Calculated properties

H3PO4-assisted hydrolysis of the Si-O bond of Si(CF3)(OH)2-OSiH3 in water (cluster model of a low-k film or silane monolayer), 3 additional explicit water molecules, 1 M etchant, associative mechanism by ωB97M-V/C-PCM//B3LYP-D4 (remark: this method missed its lab check) -> effective activation Gibbs energy at 25 °C (maximum rise above the lowest preceding minimum, reactants included) 77.0 kJ mol⁻¹, log10(k_Eyring/s⁻¹) per bond at 25 °C with 1 mol/L etchant -0.7
amorphous In-Zn oxide (In:Zn = 1:5), O vacancy holding one H (charge 0; with one electron trapped on metals) by HSE06 on r2SCAN geometries (remark: not checked against measurements; a learned potential made the glass; such forms are almost never the stable ones; most sites may ionize in a larger cell; some sites aren't minima in HSE06; some sites have a separate and much higher structure than the next lower charge's) -> total In, Ga and H hyperfine broadening of the ESR signal (1σ), average of 9 sites 237.7 mT, lowest root-mean-square width of the overall ESR hyperfine envelope from In, Ga and H nuclei among 9 sites 5.9 mT, maximum standard deviation of the full EPR spectrum due to In, Ga and H hyperfine coupling among 9 sites 692.2 mT, standard deviation (1σ) across 9 sites of the overall rms ESR linewidth from In, Ga and H hyperfine coupling 234.0 mT
amorphous indium gallium oxide with an atomic In:Ga ratio of 1:2, In atom (bonded to 5 O; 2.58 Å from the defect) at interstitial H (charge +1; as a hydroxyl; nearest metals Ga at 2.5 Å, In at 2.6 Å, Ga at 2.6 Å, In at 2.7 Å and In at 2.9 Å) by LAK on r2SCAN geometries (remark: such values missed their lab check, which had only other elements; a learned potential made the glass) -> ¹¹⁵In NQCC (C_Q) 218 MHz
gas-phase ligand exchange Ni(acac)2 + SiH(CH3)3 → NiH(acac) + Si(CH3)3(OC(CH3)(CHC(CH3)(O))), acac: acetylacetonate by PW6B95-D3(BJ)//ωB97X-D3(BJ) (remark: not checked against measurements; a ground state's spin is unsure) -> Δ_rH(298 K) 119.6 kJ mol⁻¹
monoclinic ZrO2 (space group P21/c), C on O's site next to C on O's site, charge +1, spin 1/2, on the O site with 3 Zr at a mean 2.09 Å and the O site with 3 Zr at a mean 2.09 Å, about C1 symmetry, nucleus: Zr with 5 O at 2.09 to 2.20 Å and 2 C at 2.24 to 2.33 Å, 2.33 Å from the atom with the most spin by DD-PBE0 on HSE06 geometries (remark: hardly checked against measurements for such a metal; much of the isotropic part may be the PAW potential's error; the isotropic part is numerically unsure by about 3 MHz; the orbital term is left out, and may be large; the isotropic part lacks core polarization) -> isotropic ⁹¹Zr HFCC 32.7 MHz
reaction Ni(CH2CHCH2)(Cp)* + H* → Ni(Cp)* + CH3CHCH2* on Al-terminated NiAl(100) by RPBE//rev-vdW-DF2 (remark: no saddle was found on the path) -> forward barrier on the proposed reaction coordinate, measured from the reactants adsorbed apart from each other 0.85 eV
LiF(100) slab, ligand transfer F* + SiCl3(CH3) → Cl* + SiFCl2(CH3), which hands Cl to a top Li atom (originally bonded to 5 F), 1.18 nm² slab cell by rev-vdW-DF2//r2SCAN+rVV10 (remark: not checked against measurements) -> reactant adsorption energy before reaction (negative means binding) -0.30 eV, energy of the adsorbed product state with respect to the separated reactants 0.59 eV, energy change of reaction at infinite separation of reactants and products, using the lowest-energy form of the surface found -0.10 eV
a-InGaZnO (In:Ga:Zn = 1:1:4), Ga atom (bonded to 4 O; 2.41 Å from the defect) at interstitial H (charge +1; as a hydroxyl; nearest metals Zn at 2.4 Å, Ga at 2.4 Å, Zn at 2.6 Å, In at 2.7 Å and Ga at 3.3 Å) by r2SCAN meta-GGA (remark: such values missed their lab check; a learned potential made the glass; includes a lasting rearrangement of the glass) -> ⁷¹Ga QCC (C_Q) 28.0 MHz, EFG tensor asymmetry 0.17
dissociation of adsorbed MoBr4 into adsorbed MoBr3 and Br on H-precovered Mo(110) (10.7 H atoms per nm²), slab cell with a surface area of 1.12 nm² by RPBE//rev-vdW-DF2 (remark: it may split as it lands) -> E_a from the adsorbed reactant 0.56 eV
aqueous [As(C2O4)(OH)2]⁻ ion, seesaw, singlet, ligand bound by 2 carboxyl O; ligand, in any protonation state: oxalate by ωB97M-V/SMD//B3LYP-D4 with no outer waters -> E_HOMO -9.544 eV, lowest unoccupied molecular orbital (LUMO) energy (state may be diffuse) 1.033 eV, continuum solvation free energy ΔG_solv -298.1 kJ mol⁻¹, electric dipole moment μ (centre-of-mass origin) 14.29 D
amorphous In-Ga-Zn oxide (In:Ga:Zn = 3:2:1), O atom (bonded to 1 In, 1 Ga and 1 Zn; to 1 In, 1 Ga and 2 Zn without the defect; 2.80 Å from the defect) at an O vacancy (charge 0; the missing O was bonded to 1 In, 2 Ga and 1 Zn; nearest metals In at 1.6 Å, Ga at 1.6 Å, Ga at 2.7 Å, Zn at 3.1 Å and Ga at 3.2 Å) by r2SCAN meta-GGA (remark: not checked against measurements; a learned potential made the glass; the structure isn't a minimum in HSE06; with the core hole its sign may differ) -> ΔE_B(O 1s, initial state) with respect to the pristine-film O average 0.26 eV, O 1s BE shift (initial state only, same atom, defective minus pristine) -0.04 eV
Ir thermal ALD on the Ir(211) surface with Ir(acac)3 as the precursor and HCOOH as the co-reactant, doses: 10 Pa for 2 s then 100 Pa for 10 s, with 5 s purges, acac: acetylacetonate by a mean-field microkinetic model on r2SCAN+rVV10//rev-vdW-DF2 (worse than guessing on published processes) (remark: this model missed its lab check; every site acts as a step edge in the model; the model has no sink for the precursor's carbon, so any that stays limits growth; self-limited growth) -> net Ir gain per ALD cycle at a substrate temperature of 400 °C 1.4 atoms/nm²
O vacancy with 2 N in place of 2 O beside it near the interface of amorphous SiO2 on β-Ga2O3(-201), 1.0 Å from interface 1 on the β-Ga2O3 side by HSE06 hybrid DFT (remark: one site in one model; involves a charge at which two N have bonded as N2 or its anion; the defect moves or rebonds away from this site; includes a wider rearrangement of the stack; this method missed its lab check) -> (+4/+1) CTL referenced to the VBM of β-Ga2O3 2.14 eV
bare TiN(100), surface Ti atom (bonded to 5 N and H; 0.1 Å below the adsorbate-free surface's top heavy atom) beside the adsorbed product of the step SiH2(NEt2)2 → SiH2(NEt2)* + NEt2*, coverage 0.86 per nm² by r2SCAN+rVV10 (remark: the program warned about the relaxation's electronic state; the product may have lower forms) -> shortest Ti–N bond 2.01 Å, d_max(Ti–N) 2.28 Å, bond length d(Ti-H) 2.16 Å
non-crystalline Y2Si2O7, reaction Si-O + NH3 → Si-NH2 + H-O of one molecule with one Si-O bond, for a representative 1.64 Å bond between the Si under attack (bound to 4 O) and the leaving-group O (bound to 1 Si and 2 Y, at 121° and 128° to the bond) by r2SCAN on r2SCAN+rVV10 geometries (remark: not checked against measurements; a learned potential made the glass; other bonds change too; the search is unsure in glasses with a metal) -> encounter complex energy relative to the infinitely separated molecule and glass 0.36 eV
grain boundary diffusion of Cl along the Σ5 (210)[001] symmetric tilt grain boundary in fcc Ag by RPBE (remark: the same calculation in r2SCAN missed its lab check) -> activation energy Q for diffusion parallel to [001], incl. any defect formation 0.46 eV, activation energy Q for diffusion parallel to [1-20], incl. any defect formation 0.55 eV